First-principles data

## triclinic LiMo₆S₈ in P1
DFT (r2SCAN) results
formation energy per atom: -0.89 eV atom⁻¹

## monoclinic NaYCl₄ in P2/c
r2SCAN+rVV10 results
formation energy per atom: -2.51 eV atom⁻¹

## melilite-type Sr₂ZnSi₂O₇
DFT (r2SCAN) results
formation energy per atom: -3.02 eV atom⁻¹

## orthorhombic BaTh₂IrPt₂ in Cmcm
DFT-PBE results
formation energy per atom: -0.90 eV atom⁻¹

## rhombohedral AlN in R-3
DFT (r2SCAN) results
formation energy per atom: -1.41 eV atom⁻¹
experimental value: AlN (hexagonal, P63mc): formation enthalpy -318.6 kJ/mol, or -1.651 eV/atom

## trigonal LaBiUO₆ in P3m1
DFT (r2SCAN) results
formation energy per atom: -2.95 eV atom⁻¹

## tetragonal AcOBr in P4/nmm
r2SCAN+D4 results
formation energy per atom: -3.34 eV atom⁻¹

## Ca2NdNi4 in R-3m
DFT (r2SCAN) results
formation energy per atom: -0.18 eV atom⁻¹

## Pd5InP in P4/mmm
DFT (r2SCAN) results
formation energy per atom: -0.60 eV atom⁻¹

## orthorhombic Y₂PtGa in Amm2
DFT (r2SCAN) results
formation energy per atom: -1.02 eV atom⁻¹

## hexagonal MgTc₃Co₃P₄ in P-6m2
DFT-PBEsol results
formation energy per atom: -0.65 eV atom⁻¹

## orthorhombic PtIrBrCl₇ in C222
r2SCAN+rVV10 results
formation energy per atom: -0.62 eV atom⁻¹

## cubic YAuPb in F-43m
r2SCAN+rVV10 results
formation energy per atom: -0.81 eV atom⁻¹

## La3Mg3Ni2Zn in P-62m
DFT (r2SCAN) results
formation energy per atom: -0.23 eV atom⁻¹

## hexagonal NbSi₂
DFT (r2SCAN) results
formation energy per atom: -0.54 eV atom⁻¹
experimental value: formation enthalpy -138.2 kJ/mol

## ScInTe2 in P-3m1
r2SCAN+rVV10 results
formation energy per atom: -0.96 eV atom⁻¹

## tetragonal SmZnPO in P4/nmm
DFT (r2SCAN) results
formation energy per atom: -2.04 eV atom⁻¹

## orthorhombic Sr₃O(CO₄) in Pnma
DFT (r2SCAN) results
formation energy per atom: -2.63 eV atom⁻¹

## Zn2GaSe3Br in P1
DFT (LDA) results
formation energy per atom: -0.66 eV atom⁻¹

## hexagonal CsYSe₂ in P6₃/mmc
r2SCAN+rVV10 results
formation energy per atom: -2.05 eV atom⁻¹

## Pd2Pt4Si3 in C2/m
DFT (r2SCAN) results
formation energy per atom: -0.73 eV atom⁻¹

## NdInTe3 in Cmcm
DFT (r2SCAN) results
formation energy per atom: -1.04 eV atom⁻¹

## cubic Li₂ZnH₄ in Fd-3m
DFT (r2SCAN) results
formation energy per atom: -0.26 eV atom⁻¹

## CeOs2B2 in I4/mmm
DFT (r2SCAN) results
formation energy per atom: -0.41 eV atom⁻¹

## trigonal CdCl₂ in P-31m
r2SCAN+D4 results
formation energy per atom: -1.39 eV atom⁻¹
experimental value: CdCl2 (C19, R-3m): formation enthalpy -391.5 kJ/mol (298.15 K)

## tetragonal Ba₃Ga₂Al₆ in I4/mmm
DFT-PBE results
formation energy per atom: -0.33 eV atom⁻¹

## BaSb2O6 in P-31m
DFT (r2SCAN) results
formation energy per atom: -2.08 eV atom⁻¹

## La5SbAs4 in P4/nmm
r2SCAN+rVV10 results
formation energy per atom: -1.75 eV atom⁻¹

## hexagonal CsLi₄Pt₈ in P-6m2
DFT-PBE results
formation energy per atom: -0.46 eV atom⁻¹

## tetragonal KNdTi₂O₆ in P4/mmm
DFT (r2SCAN) results
formation energy per atom: -3.25 eV atom⁻¹

## Ba2Sc2Cu13 in P-3m1
DFT (r2SCAN) results
formation energy per atom: -0.07 eV atom⁻¹

## HoNiC in P42/mmc
DFT (r2SCAN) results
formation energy per atom: -0.50 eV atom⁻¹